Q: What does PBEsol give for Cu3Co2Mo3 [R32, No. 155] (lattice fixed to that of Mo3Rh2Cu3)?
A: The incompressibility is 152 GPa.

Task: estimate the PET-OMat-S (machine-learned potential) result for Co3Ti5 [P4/mmm, No. 123].
Answer: incompressibility 144 GPa

Task: estimate the PET-OMat-S (machine-learned potential) result for strontium fluorotitanate [Fm-3m, No. 225].
Answer: incompressibility 50 GPa

Q: What does SevenNet-0 (machine-learned potential) give for Sc2AsSbO8 [Cmmm]?
A: The incompressibility is 174 GPa.

Q: What does HSE06 give for Co2P [I4/mmm]?
A: The incompressibility is 258 GPa.

Task: estimate the r2SCAN result for Al3Ga2InP6 [R3, No. 146] (lattice fixed to that of InGa2Al3As6).
Answer: incompressibility 51 GPa

Task: estimate the EAM (force field) result for Ag2NiAu9 [C2/m].
Answer: incompressibility 160 GPa

Q: What does r2SCAN give for CdAgAsS4 [I-4, No. 82]?
A: The incompressibility is 31 GPa.

Q: What does PET-MAD-S 1.6 (machine-learned potential) give for Ba2GaSbO6 [Fm-3m]?
A: The incompressibility is 155 GPa.

Task: estimate the PET-OMat-S (machine-learned potential) result for BaCo2Sn2 [I4/mmm].
Answer: incompressibility 53 GPa

Q: What does PBEsol give for Ba2IrScO6 [Fm-3m]?
A: The incompressibility is 162 GPa.

Task: estimate the MACE-MPA-0 (machine-learned potential) result for ZnCdSiO4 [P2/m, No. 10].
Answer: incompressibility 178 GPa